Calculated properties

formula  symmetry  system  functional  remark  result
BaSrTi2O6  P4/mmm  -  LDA  doubtful  hole mass (harmonic mean over directions) 1.129 m_e
AlCu intermetallic  P4/mmm, #123  (001) plane strained biaxially by +1.5%  PBEsol  -  strain normal to the (001) plane -1.763 %
Ga3As2Sb  Imm2  -  PET-OMat-S (machine-learned potential)  -  volume 25.8 Å³/atom
gold indium antimonide (Au4InSb)  F-43m, #216  -  MACE-MPA-0 (machine-learned potential)  -  volume 21.3 Å³/atom
Al5NP2As2  R3m, #160  -  PBE  -  volume 19.7 Å³/atom
LaIr3GeSi  P63/mmc, #194  -  RPBE  -  theoretical band gap 0.00 eV
scandium tantalate  I-4m2, #119  -  LDA  -  mean electron mass 0.46 m_e
Cd4SeTe3  P-4m2  -  PBEsol  -  bulk modulus 44 GPa
Ca3CdCu2O6  P2/m  -  LDA  -  theoretical band gap 0.00 eV
SnSi4C5  R3m  +1% biaxial strain in the (10-10) plane  GFN1-xTB (tight binding)  -  theoretical smallest direct gap 2.336 eV
WHf3S4Te4  P3m1  on the lattice of WMo3S4Te4  rVV10  -  density of states within about 0.4 eV of the Fermi level 0.584 states/eV per atom
Nb4BPTe2  P-3m1  +1.5% biaxial strain in the (0001) plane  PBE  -  density of states within about 0.2 eV of the Fermi level 0.559 states/eV per atom; energy relative to the unstrained cell 3.306 meV/atom; mean in-plane stress, positive in tension 2.220 GPa
Ni2In3 intermetallic  P-3m1, #164  (0001) plane strained biaxially by -1%  PBE  without LO-TO splitting  top optical phonon 197 cm-1
Ba8NBi4F  C2/m, #12  +1% uniaxial deformation along [001]  LDA  -  energy relative to the unstrained cell 0.698 meV/atom; uniaxial stress, positive in tension 0.622 GPa
tetragonal barium peroxide  I4/mmm, #139  -  MACE-MPA-0 (machine-learned potential)  -  lowest optical phonon at the zone centre (negative if imaginary) 160.5 cm⁻¹
SnGe5Te3Se3  -  two-dimensional structure  HSEsol  -  theoretical band gap 1.00 eV